Computed values

formula; symmetry; system; theory; density of states N(E) averaged over approximately E_F ± 0.4 eV [states/eV per atom]
SnSi3C2Ge2; P3m1, No. 156; neutral point defect Ge_Si (site 1 of 6), 48-atom simulation cell; rMS-RPBEl; 0.107